First-principles data

Q: What does r2SCAN (VASP, on a learned potential's structure, cutoff ev: 450, mesh ang: 32, semicore: True) give for a Σ13(510) grain boundary in Mo?
A: The boundary energy is 1.962 J/m².

Task: estimate the r²SCAN result for the Cu Σ3(111) grain boundary.
Answer: boundary energy 0.0300 J/m², excess volume 0.00918 Å and specific resistance 0.029 fΩ m²

Q: What does r²SCAN give for a (10-12) grain boundary in Ru?
A: The boundary energy is 1.00 J/m² and the excess volume is 0.0906 Å.